compound  system  method  remark  result
Th at the Ir(111)/Ti(0001) coincidence interface  one solute atom per 1.02 nm², matched at 16:13 surface cells, rotated by 13.9°, Ti strained by 2.7% and 2.7%  r2SCAN  this method missed its lab check; an idealized interface, with no sites tried inside the Ti; the interface's composition is only metastable; a lower structure may exist; the conductor would break within itself first  change in ideal work of separation per segregant atom, Rice-Wang thermodynamic model, segregant on the Ir fracture surface (negative if embrittling) -3.56 eV; work of separation with solute minus that without, per area (solute on the Ir side of the fracture) -0.56 J/m^2
manganese impurity at the CSL Σ5 (310)[001] symmetric tilt boundary in fcc copper  one solute atom per 0.81 nm²  PBEsol  only its sign in r2SCAN was checked against measurements  Rice-Wang change in cleavage work per impurity atom (negative when embrittling), impurity at its minimum-energy site on either cleaved surface 0.49 eV
sulfur at the Σ3 (111)[1-10] symmetric tilt grain boundary in fcc iridium  one solute atom per 0.77 nm²  PBEsol  only its sign in r2SCAN was checked against measurements  solute-induced change in the work of separation per solute atom in the Rice-Wang model, solute staying where cleavage leaves it (negative = embrittling) -2.70 eV
Cu at the Σ11 symmetric tilt grain boundary of bcc Mo with boundary plane (332) and tilt axis [1-10]  one solute atom per 0.93 nm²  RPBE  only its sign in r2SCAN was checked against measurements  Rice-Wang change in cleavage work per impurity atom (negative when embrittling), impurity at its minimum-energy site on either cleaved surface -0.48 eV
Si at the Rh/SiO2 coincidence phase boundary, (111) plane of Rh against the O-terminated (0001) plane of α-quartz SiO2  one solute atom per 0.81 nm², matched at 13:4 surface cells, rotated by 13.9°, SiO2 strained by -1.5% and -1.5%  RPBE  the same calculation in r2SCAN missed its lab check; an idealized interface, with no sites tried inside the SiO2; a lower, rearranged form isn't counted; the fracture surfaces are metastable; the bare oxygen-rich face may have a lower form  change in ideal work of separation per segregant atom, Rice-Wang thermodynamic model, segregant on the Rh fracture surface (negative if embrittling) 0.23 eV
F segregated at the Σ7 (21-30)[0001] symmetric tilt grain boundary in hcp Ru  one solute atom per 0.61 nm²  RPBE  only its sign in r2SCAN was checked against measurements; the host has moments that may be an artifact  Rice-Wang change in cleavage work per impurity atom (negative when embrittling), impurity at its minimum-energy site on either cleaved surface -3.65 eV
Co at the Rh(111)/TiN(111) coincidence interface with N-terminated TiN  one solute atom per 1.00 nm², matched at 16:13 surface cells, rotated by 13.9°, TiN strained by -0.4% and -0.4%  PBEsol  the same calculation in r2SCAN missed its lab check; an idealized interface, with no sites tried inside the TiN  Rice-Wang ΔW_sep per solute, solute retained on the cleaved TiN surface (< 0 embrittling) -0.53 eV
Si at the coincidence interface of Ir(111) with Si-terminated 3C-SiC(111)  one solute atom per 0.77 nm², matched at 4:3 surface cells, rotated by 30°, SiC strained by 1.9% and 1.9%  r2SCAN  this method missed its lab check; an idealized interface, with no sites tried inside the SiC; the conductor would break within itself first  change in ideal work of separation per segregant atom, Rice-Wang thermodynamic model, segregant on the Ir fracture surface (negative if embrittling) -0.31 eV; work of separation with solute minus that without, per area (solute on the Ir side of the fracture) -0.06 J/m^2
interstitial O at the MoSi2(110)/TaN(0001) coincidence interface (tetragonal MoSi2, N-terminated WC-type TaN)  one solute atom per 0.71 nm², matched at 4:9 surface cells, rotated by 0.1°, TaN strained by 2.8% and 2.5%  PBEsol  the same calculation in r2SCAN missed its lab check; an idealized interface, with no sites tried inside the TaN; the fracture surfaces are metastable  Rice-Wang ΔW_sep per solute, solute retained on the cleaved MoSi2 surface (< 0 embrittling) -0.50 eV
interstitial C at the Σ5 (310)[001] symmetric tilt grain boundary in θ-CuAl2  one solute atom per 0.91 nm²  RPBE  not checked against measurements  solute-induced change in the work of separation per solute atom in the Rice-Wang model, solute staying where cleavage leaves it (negative = embrittling) -0.24 eV
Zn at the coincidence interface of Cu(111) with Ta-terminated WC-type TaN(0001)  one solute atom per 0.66 nm², matched at 4:3 surface cells, rotated by 30°, TaN strained by -0.6% and -0.6%  r2SCAN  this method missed its lab check; an idealized interface, with no sites tried inside the TaN; the host has moments that may be an artifact; the conductor would break within itself first  Rice-Wang ΔW_sep per solute, solute retained on the cleaved TaN surface (< 0 embrittling) -0.23 eV; change in Griffith work of interfacial separation due to the solute, per unit area, solute on the TaN free surface after cleavage -0.06 J/m^2
As substituting for Si at the (112)[1-10] Σ3 symmetric tilt grain boundary in fluorite-type CoSi2  one solute atom per 1.04 nm²  r2SCAN  not checked against measurements; the fracture surfaces are metastable  Rice-Wang change in cleavage work per impurity atom (negative when embrittling), impurity at its minimum-energy site on either cleaved surface -1.26 eV; change in work of separation per area, solute in the most favourable surface site on either side of the fracture -0.19 J/m^2; FS segregation energy of the solute from a substitutional site in bulk CoSi2, minimum-energy site on either fracture surface (negative = bound) -1.43 eV
Si_Sc at the Σ5 (210)[001] STGB in L1₂ Al3Sc  one solute atom per 1.12 nm²  r2SCAN  not checked against measurements  solute-induced change in the work of separation per solute atom in the Rice-Wang model, solute staying where cleavage leaves it (negative = embrittling) -0.28 eV; W_sep(segregated) − W_sep(clean), as-cleaved solute position -0.04 J/m^2; ΔE_seg,surf vs substitutional site in bulk Al3Sc, as-cleaved solute position, negative if bound -1.59 eV
interstitial H at the coincidence interface of Al3Sc(111) with N-terminated TiN(111)  one solute atom per 0.87 nm², matched at 1:4 surface cells, rotated by 0°, TiN strained by -3.4% and -3.4%  RPBE  the same calculation in r2SCAN missed its lab check; an idealized interface, with no sites tried inside the TiN; the conductor would break within itself first  Rice-Wang ΔW_sep per solute, solute retained on the cleaved TiN surface (< 0 embrittling) -1.34 eV
Cl substituting for Al at the Al3Sc(111)/Ta-terminated WC-type TaN(0001) coincidence interface  one solute atom per 0.87 nm², matched at 1:4 surface cells, rotated by 0°, TaN strained by -1.6% and -1.6%  RPBE  the same calculation in r2SCAN missed its lab check; an idealized interface, with no sites tried inside the TaN; the conductor would break within itself first  Rice-Wang ΔW_sep per solute, solute retained on the cleaved Al3Sc surface (< 0 embrittling) -2.73 eV
interstitial H at the coincidence interface of tetragonal MoSi2(110) with TiN(001)  one solute atom per 1.06 nm², matched at 6:12 surface cells, rotated by 1.7°, TiN strained by 2.7% and -3.8%  r2SCAN  this method missed its lab check; an idealized interface, with no sites tried inside the TiN  Rice-Wang ΔW_sep per solute, solute retained on the cleaved MoSi2 surface (< 0 embrittling) -0.50 eV; change in Griffith work of interfacial separation due to the solute, per unit area, solute on the MoSi2 free surface after cleavage -0.08 J/m^2
Ta at the coincidence interface of Mo(110) with N-terminated TiN(111)  one solute atom per 0.98 nm², matched at 14:13 surface cells, rotated by 0.8°, TiN strained by 0.2% and -2.7%  PBEsol  the same calculation in r2SCAN missed its lab check; an idealized interface, with no sites tried inside the TiN; the fracture surfaces are metastable  Rice-Wang ΔW_sep per solute, solute retained on the cleaved TiN surface (< 0 embrittling) -2.11 eV
interstitial C at the metastable form of the coincidence interface of Al-terminated θ-CuAl2(001) with N-terminated WC-type TaN(0001)  one solute atom per 1.08 nm², matched at 3:15 surface cells, rotated by 15°, TaN strained by 0.1% and -3.7%  r2SCAN  this method missed its lab check; an idealized interface, with no sites tried inside the TaN; the clean interface may be only metastable; a lower structure may exist; the fracture surfaces are metastable; a lower, rearranged form isn't counted; the conductor would break within itself first  Rice-Wang ΔW_sep per solute, solute retained on the cleaved CuAl2 surface (< 0 embrittling) -0.23 eV; change in Griffith work of interfacial separation due to the solute, per unit area, solute on the CuAl2 free surface after cleavage -0.03 J/m^2
Zn segregant at the coincidence interface between Cu(111) and β-Si3N4(0001)  one solute atom per 0.50 nm², matched at 9:1 surface cells, rotated by 0°, Si3N4 strained by -0.3% and -0.3%  r2SCAN  this method missed its lab check; an idealized interface, with no sites tried inside the Si3N4; the conductor would break within itself first; the fracture surfaces are metastable; includes a transfer of charge that parted faces wouldn't have  Rice-Wang ΔW_sep per solute, solute retained on the cleaved Si3N4 surface (< 0 embrittling) 0.12 eV; change in Griffith work of interfacial separation due to the solute, per unit area, solute on the Si3N4 free surface after cleavage 0.04 J/m^2
interstitial C at the coincidence interface of tetragonal MoSi2(110) with Ti(0001)  one solute atom per 0.71 nm², matched at 4:9 surface cells, rotated by 0.1°, Ti strained by 2.8% and 2.5%  r2SCAN  this method missed its lab check; an idealized interface, with no sites tried inside the Ti; the conductor would break within itself first  change in ideal work of separation per segregant atom, Rice-Wang thermodynamic model, segregant on the Ti fracture surface (negative if embrittling) 0.04 eV; work of separation with solute minus that without, per area (solute on the Ti side of the fracture) 0.01 J/m^2
Cl substituting for Si at the coincidence interface of C54 TiSi2(001) with Ti-terminated TiN(111)  one solute atom per 1.38 nm², matched at 7:19 surface cells, rotated by 4.2°, TiN strained by -3.1% and -3.6%, with a the shortest axis and c the longest  RPBE  the same calculation in r2SCAN missed its lab check; an idealized interface, with no sites tried inside the TiN; the host has moments that may be an artifact; the interface was relaxed in a higher electronic state; the fracture surfaces are metastable; the conductor would break within itself first  Rice-Wang ΔW_sep per solute, solute retained on the cleaved TiN surface (< 0 embrittling) -2.90 eV
interstitial N at the coincidence interface of Al3Sc(111) with O-terminated α-quartz SiO2(0001)  one solute atom per 0.87 nm², matched at 3:4 surface cells, rotated by 30°, SiO2 strained by 1.7% and 1.7%  RPBE  the same calculation in r2SCAN missed its lab check; an idealized interface, with no sites tried inside the SiO2; the partner has distorted; a lower structure may exist; the conductor would break within itself first; the fracture surfaces are metastable; the bare oxygen-rich face may have a lower form  Rice-Wang ΔW_sep per solute, solute retained on the cleaved Al3Sc surface (< 0 embrittling) 0.64 eV
interstitial C at the coincidence interface of Al-terminated θ-CuAl2(001) with TiN(001)  one solute atom per 0.72 nm², matched at 1:4 surface cells, rotated by 0°, TiN strained by 0.3% and 0.3%  PBEsol  the same calculation in r2SCAN missed its lab check; an idealized interface, with no sites tried inside the TiN  Rice-Wang ΔW_sep per solute, solute retained on the cleaved CuAl2 surface (< 0 embrittling) -0.08 eV
O segregant at the N-terminated Ir(111)/WC-type TaN(0001) coincidence interface  one solute atom per 1.02 nm², matched at 16:13 surface cells, rotated by 13.9°, TaN strained by 2.7% and 2.7%  r2SCAN  this method missed its lab check; an idealized interface, with no sites tried inside the TaN; the fracture surfaces are metastable; the host has moments that may be an artifact  change in ideal work of separation per segregant atom, Rice-Wang thermodynamic model, segregant on the Ir fracture surface (negative if embrittling) -1.81 eV; work of separation with solute minus that without, per area (solute on the Ir side of the fracture) -0.28 J/m^2